First-principles data

Calculations on Ca3ScSi8 (space group P-4m2) with DFT (r2SCAN) yield a least Grüneisen parameter of a zone-centre line above 50 cm⁻¹ of -0.53, a highest zone-centre line's Grüneisen parameter of 1.00, a highest zone-centre line's slope with pressure of 7.71 cm⁻¹ per GPa, a highest vibration at Γ, without the longitudinal shift of 528 cm⁻¹, a highest Raman-active line's slope with pressure of 7.71 cm⁻¹ per GPa and a bulk modulus under hydrostatic pressure of 68 GPa.
With r²SCAN+rVV10, we obtain for LaNi2GeSb (space group P4/nmm) a least Grüneisen parameter of a zone-centre line above 50 cm⁻¹ of 1.18, a highest zone-centre line's Grüneisen parameter of 2.08, a highest Raman-active line's slope with pressure of 4.42 cm⁻¹ per GPa, a highest zone-centre line's slope with pressure of 4.42 cm⁻¹ per GPa, a highest vibration at Γ, without the longitudinal shift of 249 cm⁻¹ and a bulk modulus under hydrostatic pressure of 117 GPa.